DFT results

When substitutional Cu (Cu(Si)) in diamond cubic Si (Fd-3m) (charge 0, spin 1/2, about Cs symmetry, nucleus: Si with 4 Si at 2.36 to 2.37 Å, 4.46 Å from the atom with the most spin, mean of 2 alike) is calculated with DD-PBE0 on HSE06 geometries (remark: not the lowest state that a search found; not HSE06's ground state; may be spin-contaminated; sensitive to the k-mesh; rough, as it's sensitive to the k-mesh; the isotropic part lacks core polarization), the ²⁹Si a_iso is -9.48 MHz and the axial spin-dipolar term b of the ²⁹Si A-tensor (A∥ = a_iso + 2b) is -2.98 MHz.